a-InGaZnO$_{4}$ (low density, 5.53 g/cc), O atom (bonded to 3 In; 2.70 Å from the defect) at an O vacancy (charge 0; the missing O was bonded to 3 In and 1 Ga; nearest metals In at 1.5 Å, Ga at 1.8 Å, In at 2.6 Å, In at 2.7 Å and Ga at 3.2 Å) by LAK on r2SCAN geometries (remark: such values missed their lab check; a learned potential made the glass; includes a lasting rearrangement of the glass) → ¹⁷O QCC (C_Q) 2.69 MHz